Simulation summary

r²SCAN+rVV10 predicts that SiCl4 adsorbed on TiN(111), with a full layer of NH in the places of the next N (coverage 1.08 per nm², intact) (remark: an idealized termination) has a slab deformation energy of 0.00 eV, an E$_{def}$(adsorbate) of 0.00 eV, a ΔE$_{int}$ of the deformed adsorbate and slab of -0.40 eV, an E$_{ads}$,nl (nonlocal dispersion part of the adsorption energy) of -0.32 eV, a ZPE change on adsorption of 0.01 eV and a highest harmonic wavenumber of the adsorbate of 615 cm-1. GGA-PBEsol predicts that scandium-doped Hf$_{0.5}$Zr$_{0.5}$O$_2$ in the polar Pca2_1 phase, Sc on 6.25% of cation sites with compensating V_O on 1.56% of O sites (+2% biaxial strain relative to the polar phase's (111) plane, lowest-energy orientation for this phase, one Hf$_{15}$Zr$_{15}$Sc$_2$O$_{63}$ SQS cell) (remark: not checked against measurements) has a film energy relative to the polar orthorhombic phase (Pca2_1) film of 0.0 meV per formula unit. scalar-relativistic r²SCAN predicts that the potassium–iodine neutral-atom pair in isolation (in the lowest electronic state located) has an energy of the second-lowest electron configuration found relative to the lowest at r = 1.6 Å of 0.83 eV. harmonic transition-state theory on rev-vdW-DF2 predicts that the bond-breaking step that turns adsorbed TiI3 into adsorbed TiI2 plus iodine adatom on Si/Ti-terminated Ti5Si3(0001) (remark: this method missed its lab check on barriers; the saddle is mainly another motion than the bond's breaking) has a log10(k$_1$/s⁻¹), forward step, T = 200 °C of 11.8, a log10(k$_1$/s⁻¹), forward step, T = 300 °C of 11.9 and a log10(k$_1$/s⁻¹), forward step, T = 400 °C of 12.0. optB88-vdW//r²SCAN+rVV10 predicts that the reaction HfCl4 → HfCl3* + Cl* at a full inhibitor layer of acetic acid (bound by AcOH → C2H3O2* + ½ H2; 7.4 per nm²) on bare tungsten(110) (1.48 nm² supercell) (remark: not checked against measurements; the inhibitors move aside, over an unknown barrier) has a ΔE$_r$ for forming the adsorbed products from the non-interacting reactants of 0.35 eV. HSE gives an O atom occupying a C lattice site next to a B atom occupying a Si lattice site in 4H-silicon carbide (ground-state structure at each charge state q) (remark: not checked against measurements) a lowest principal elastic dipole moment at charge +1 and E$_F$ = E$_v$ (positive sign: defect expands the lattice) of -18.3 eV, a middle eigenvalue of the elastic dipole tensor, charge state +1, E$_F$ at the valence band maximum (positive for lattice expansion) of -12.8 eV and a largest principal value of the elastic dipole tensor in charge state +1 with the Fermi level at the VBM (positive for lattice expansion) of 3.0 eV. transition-state theory on ωB97M-V//r²SCAN+rVV10 gives the reaction MoOF4 → MoOF3* + F* on amorphous HfO2 with 6.7 OH per nm² (1.19 nm² cell, gas at 10 Pa) (remark: r2SCAN+rVV10 missed its lab check on sticking probabilities; a higher saddle may lie on the way; includes a rearrangement of the surface; one patch of a glass that a learned potential made; other bonds change too; the adsorbed molecule has a nearly broken bond; the product can fall back, so it assumes a further step that takes 1 s) a common logarithm of the net per-site reaction rate in s⁻¹ at 150 °C, competition from other reactions ignored of -1.0, a common logarithm of the net per-site reaction rate in s⁻¹ at 250 °C, competition from other reactions ignored of -0.9, a common logarithm of the net per-site reaction rate in s⁻¹ at 350 °C, competition from other reactions ignored of -0.9 and a common logarithm of the net per-site reaction rate in s⁻¹ at 450 °C, competition from other reactions ignored of -0.8. PBE0-D3(BJ)//ωB97X-D3(BJ) predicts that gaseous Ru(dmbd)⁻ (doublet, anion of: (2,3-dimethylbutadiene)ruthenium) has an E$_{el}$(quartet) − E$_{el}$(doublet) of 0.32 eV.